monoclinic Li2SnO3 (space group C2/c)
functional: HSE
calculated direct gap Eg^dir: 5.23 eV
calculated fundamental gap including spin–orbit effects: 5.10 eV
calculated smallest same-k valence-to-conduction gap with SOC: 5.23 eV

Ba₃Al₂F₁₂ (barium aluminum fluoride) (space group Pnnm, orthorhombic)
functional: HSE
calculated direct gap Eg^dir: 9.22 eV
calculated fundamental gap including spin–orbit effects: 9.22 eV

C₈H₃₆N₄O₁₆P₄ (space group P1̄, triclinic)
functional: HSE
calculated direct gap Eg^dir: 7.28 eV
calculated fundamental gap including spin–orbit effects: 7.28 eV

CuNaSSe₂Zr (space group C2/m, monoclinic)
functional: HSE
calculated direct gap Eg^dir: 0.96 eV
calculated fundamental gap including spin–orbit effects: 0.94 eV

MgHgSe₂ (magnesium mercury selenide) (space group P1, triclinic)
functional: HSE
calculated direct gap Eg^dir: 1.75 eV
calculated fundamental gap including spin–orbit effects: 1.68 eV
calculated smallest same-k valence-to-conduction gap with SOC: 1.68 eV

NiO₉P₃ (space group P1̄, triclinic)
functional: HSE
calculated direct gap Eg^dir: 1.57 eV

Tl₂HgNpCl₆ (thallium mercury neptunium chloride) (space group R3, rhombohedral)
functional: HSE
calculated direct gap Eg^dir: 2.76 eV

CoIn₂SnO₆ (cobalt indium tin oxide) (space group R3, rhombohedral)
functional: HSE
calculated direct gap Eg^dir: 2.15 eV
calculated fundamental gap including spin–orbit effects: 2.15 eV

Li2LaCeF8 (space group I-4)
functional: r2SCAN+U
calculated direct gap Eg^dir: 2.08 eV

AlSeI (space group Pca21)
functional: HSE
calculated direct gap Eg^dir: 3.84 eV
calculated fundamental gap including spin–orbit effects: 3.55 eV
calculated smallest same-k valence-to-conduction gap with SOC: 3.55 eV

BiCrS₃ (bismuth chromium sulfide) (space group P2₁/m, monoclinic)
functional: HSE
calculated direct gap Eg^dir: 1.17 eV
calculated fundamental gap including spin–orbit effects: 1.02 eV

Al2CO (space group R-3m)
functional: GW (G0W0@r2SCAN)
calculated direct gap Eg^dir: 2.30 eV
quasi-particle pole strength at the valence band top: 0.79
Z_CBM: 0.83

NiV(BO3)2 (space group P-1)
functional: r2SCAN+U
calculated direct gap Eg^dir: 1.36 eV

SrReF₆ (strontium rhenium fluoride) (space group Fm3̄m, cubic)
functional: r²SCAN
calculated direct gap Eg^dir: 2.71 eV
calculated fundamental gap including spin–orbit effects: 2.34 eV

Mg(ClO3)2·2H2O (space group P21/c)
functional: HSE
calculated direct gap Eg^dir: 7.40 eV
calculated fundamental gap including spin–orbit effects: 7.26 eV

Hg₃S₂Se (space group Cc, monoclinic)
functional: GW (G0W0@HSE06)
calculated direct gap Eg^dir: 0.24 eV
quasi-particle pole strength at the valence band top: 0.73
Z_CBM: 0.76

GeHfNa₂Se₄ (space group P2/m, monoclinic)
functional: HSE
calculated direct gap Eg^dir: 1.05 eV
calculated fundamental gap including spin–orbit effects: 0.92 eV
calculated smallest same-k valence-to-conduction gap with SOC: 1.04 eV

PmYNb₂O₈ (promethium yttrium niobium oxide) (space group I4̄, tetragonal)
functional: HSE
remark: 4f levels left out
calculated direct gap Eg^dir: 5.63 eV

Ra₂CmSbO₆ (space group Fm3̄m, cubic)
functional: HSE
calculated direct gap Eg^dir: 4.50 eV
calculated fundamental gap including spin–orbit effects: 3.69 eV

Ba₅Bi₂O₂ (barium bismuth oxide) (space group P4/mmm, tetragonal)
functional: HSE
calculated direct gap Eg^dir: 0.71 eV
calculated fundamental gap including spin–orbit effects: 0.15 eV
calculated smallest same-k valence-to-conduction gap with SOC: 0.15 eV

AgBCl4 (space group P-42c)
functional: HSE
calculated direct gap Eg^dir: 5.49 eV
calculated fundamental gap including spin–orbit effects: 5.27 eV

Rb3Nb3O6(BO3)2 (space group P31m)
functional: HSE
calculated direct gap Eg^dir: 4.11 eV
calculated fundamental gap including spin–orbit effects: 4.05 eV

LiCuI₂ (lithium copper iodide) (space group I4̄2d, tetragonal)
functional: HSE
calculated direct gap Eg^dir: 3.79 eV
calculated fundamental gap including spin–orbit effects: 3.57 eV
calculated smallest same-k valence-to-conduction gap with SOC: 3.57 eV

As₃Be₂PSi₂ (space group C2, monoclinic)
functional: HSE
calculated direct gap Eg^dir: 1.67 eV
calculated fundamental gap including spin–orbit effects: 1.53 eV

CaFN (space group C2/m, monoclinic)
functional: HSE
calculated direct gap Eg^dir: 2.16 eV

SiPBr (space group Pmn21)
functional: r2SCAN+rVV10
calculated direct gap Eg^dir: 2.29 eV

Zn₂PtO₄ (zinc platinum oxide) (space group P4₃22, tetragonal)
functional: r²SCAN
calculated direct gap Eg^dir: 2.20 eV
calculated fundamental gap including spin–orbit effects: 2.15 eV

Na₂Cr₂USe₆ (sodium chromium uranium selenide) (space group C2/m, monoclinic)
functional: HSE
calculated direct gap Eg^dir: 1.67 eV

AsBr₅Na₂ (space group C2, monoclinic)
functional: HSE
calculated direct gap Eg^dir: 2.51 eV
calculated fundamental gap including spin–orbit effects: 2.40 eV

CClGdN₂ (space group P2₁/m, monoclinic)
functional: HSE
calculated direct gap Eg^dir: 4.95 eV

AtSe (space group P1̄, triclinic)
functional: HSE
calculated direct gap Eg^dir: 1.49 eV
calculated fundamental gap including spin–orbit effects: 1.40 eV
calculated smallest same-k valence-to-conduction gap with SOC: 1.51 eV

CoCu₂S₄Si (space group Pmn2₁, orthorhombic)
functional: HSE
calculated direct gap Eg^dir: 2.32 eV